{"compound": "S-decorated Σ9 (114)[1-10] symmetric tilt grain boundary in bcc Mo", "system": "interstitial occupancy, solute areal density of 1.19×10¹⁴ cm⁻²", "method": "DFT-r2SCAN", "minimum S–Mo separation [Å]": 2.35, "net Bader charge of the S solute atom [e]": -1.17, "dilation normal to the GB plane relative to the clean GB [Å]": 0.13}